Compound & Space group & System & Functional & Remark & Result \\
\hline
Ta3 V8 Zr1 & P3m1 & neutral vanadium vacancy ($\mathrm{Vac_{V}}$) (site 3 of 4), 36 atoms/cell & r2SCAN & doubtful: the result may have an error that comes from the set-up or the analysis & average outward displacement of the defect's nearest neighbors -0.033 Å \\
Pd1 Pt3 Si4 Sr2 & P$\bar{4}$m2 & neutral silicon vacancy ($\mathrm{V_{Si}}$) (site 1 of 3), 30 atoms/cell & r2SCAN & - & average outward displacement of the defect's nearest neighbors 0.101 Å; maximum displacement of a host atom from its unrelaxed position 0.120 Å \\
Cu9 Pd2 Pt1 & P4/mmm & neutral copper vacancy ($\mathrm{V_{Cu}}$) (site 1 of 4), 48 atoms/cell & r2SCAN & - & average outward displacement of the defect's nearest neighbors -0.026 Å; maximum displacement of a host atom from its unrelaxed position 0.036 Å \\
Ca1 F6 Ni1 Rb2 & Fm$\bar{3}$m & neutral calcium antisite on the rubidium site ($\mathrm{Ca_{Rb}}$), 30 atoms/cell & r2SCAN & - & average outward displacement of the defect's nearest neighbors -0.161 Å; maximum displacement of a host atom from its unrelaxed position 1.128 Å \\
Bi1 La1 O3 & R$\bar{3}$ & neutral bismuth vacancy ($\mathrm{V_{Bi}}$), 30 atoms/cell & r2SCAN & - & average outward displacement of the defect's nearest neighbors 0.635 Å; maximum displacement of a host atom from its unrelaxed position 0.857 Å \\
Al2 Ca2 Ga1 & C2/m & neutral calcium vacancy ($\mathrm{V_{Ca}}$) (15-fold site), 30 atoms/cell & r2SCAN & - & average outward displacement of the defect's nearest neighbors -0.037 Å; maximum displacement of a host atom from its unrelaxed position 0.139 Å \\
Cu1 Ni1 Zn1 Zr1 & F$\bar{4}$3m & neutral nickel vacancy ($\mathrm{V_{Ni}}$), 32 atoms/cell & r2SCAN & - & average outward displacement of the defect's nearest neighbors -0.009 Å; maximum displacement of a host atom from its unrelaxed position 0.063 Å \\
Pt4CuAl7 & R3m & neutral Cu-on-Al antisite (site 1 of 7), 48-atom cell & r2SCAN & - & average outward displacement of the defect's nearest neighbors 0.027 Å; maximum displacement of a host atom from its unrelaxed position 0.030 Å \\
Te1 Zn1 & P$\bar{3}$m1 & neutral tellurium antisite on the zinc site ($\mathrm{Te_{Zn}}$), 36 atoms/cell & r²SCAN+D3(BJ) & doubtful: the result may have an error that comes from the set-up or the analysis & average outward displacement of the defect's nearest neighbors 0.140 Å \\
Al3 Co2 Mn1 & P4/mmm & neutral aluminum vacancy ($\mathrm{V_{Al}}$) (14-fold site), 24 atoms/cell & PBEsol & - & average outward displacement of the defect's nearest neighbors -0.030 Å; maximum displacement of a host atom from its unrelaxed position 0.058 Å \\
Mg2 O3 V1 & C2/m & neutral magnesium antisite on the vanadium site ($\mathrm{Mg_{V}}$), 48 atoms/cell & PBEsol & - & average outward displacement of the defect's nearest neighbors -0.027 Å; maximum displacement of a host atom from its unrelaxed position 0.213 Å \\
C1 Si6 & R3m & neutral silicon vacancy ($\mathrm{V_{Si}}$) (site 10 of 12), 42 atoms/cell & r2SCAN & - & average outward displacement of the defect's nearest neighbors -0.516 Å; maximum displacement of a host atom from its unrelaxed position 1.162 Å \\